First-principles data

PBE+D3(BJ) predicts that InGa3TeSe3 (space group P3m1) has an average volume per atom of 27 A^3/atom.